Calculated properties

optB88-vdW//rev-vdW-DF2 predicts that star-C4 adsorbed on Si-terminated TaSi2(10-12) (star-C4: three bare carbon atoms around a fourth) (remark: the same calculation in rev-vdW-DF2 missed its lab check) has an E_form using CH4 gas and H2 gas as references of 5.89 eV. RPBE//rev-vdW-DF2 predicts that Cp adsorbed on Al/Ni-terminated NiAl(110) precovered with 12.8 Al per nm² (0.94 nm² cell) (remark: the same calculation in rev-vdW-DF2 missed its lab check on clean surfaces) has an E_form using CH4 gas and H2 gas as references of 6.17 eV and a change in adsorption energy relative to the clean surface (positive = weaker binding) of -0.93 eV. RPBE//rev-vdW-DF2 predicts that atomic C adsorbed on Mo(110) precovered with 8.9 C per nm² (1.12 nm² cell) (remark: the same calculation in rev-vdW-DF2 missed its lab check on clean surfaces; the surface itself rearranges; the layer rearranges into a higher form than its reference, and a lower one may exist; the layer has a lower arrangement that the search missed; may include a further rebuilding of the surface) has an E_form using CH4 gas and H2 gas as references of 1.29 eV and a change in adsorption energy relative to the clean surface (positive = weaker binding) of 0.01 eV. r2SCAN+rVV10//rev-vdW-DF2 predicts that the SiH2Cl adsorbate on Ru(0001) (remark: the same calculation in rev-vdW-DF2 missed its lab check; some starts fell apart, so it may be short-lived) has a formation energy w.r.t. SiH4(g) + HCl(g) + H2(g) of -3.72 eV.